Simulation summary

compound	symmetry	theory	result
Nd2GeO5	P21/c	r²SCAN	electron density of states mass 0.47 m_e; effective density of conduction states at 300 K 8e+18 per cm³; distance to the next conduction band 0.37 eV; hole mass 6.6 m_e; hole density of states mass 6.1 m_e; effective density of valence states at 300 K 3.8e+20 per cm³
Tl2VBr5	Cmcm	r²SCAN+U+rVV10	field gradient Vzz (Tl) 5.82 ×10²¹ V/m²; field gradient's asymmetry (Tl) 0.33; field gradient Vzz (V) -5.85 ×10²¹ V/m²; field gradient's asymmetry (V) 0.35; quadrupole coupling size (V) 7.35 MHz; highest NQR line (V) 1.56 MHz